Within DFT (r2SCAN), SnZnTi6 (space group P-6m2, no. 187) is found to have an energy of formation of -0.2 eV per atom.

Within DFT (r2SCAN), AuCu2Zr2 (space group P4/mbm, no. 127) is found to have an energy of formation of -0.3 eV per atom.

Within DFT (r2SCAN), AgZn2WO6 (space group P21/c) is found to have an energy of formation of -1.5 eV per atom.

AuPdCa4 (space group P4/mmm, no. 123) was studied in DFT (r2SCAN), where its energy of formation equals -0.5 eV per atom.

Within r²SCAN+U+rVV10, Fr2NaVCl6 (space group Fm-3m) is found to have an energy of formation of -2.0 eV per atom.

MoBr2Cl2 (space group C2/m, no. 12) was studied in r²SCAN+U+rVV10, where its energy of formation equals -0.8 eV per atom.

Within DFT (r2SCAN), CuHoSi (space group P6_3/mmc, no. 194) is found to have an energy of formation of -0.7 eV per atom.

Within r²SCAN+rVV10, C7H10FN3O3S (space group P-1, no. 2) is found to have an energy of formation of -0.5 eV per atom.

Within r²SCAN+rVV10, Tl3MnSn2Se6 (space group C2/m) is found to have an energy of formation of -0.5 eV per atom.

Within DFT (r2SCAN), Pt4La2SbAs3 (space group P-4m2, no. 115) is found to have an energy of formation of -1.0 eV per atom.

Ag5IrSc6 (space group Cmmm, no. 65) was studied in DFT (r2SCAN), where its energy of formation equals -0.4 eV per atom.

Within DFT (r2SCAN), ZnPd7Sb2As2 (space group I4/mmm, no. 139) is found to have an energy of formation of -0.3 eV per atom.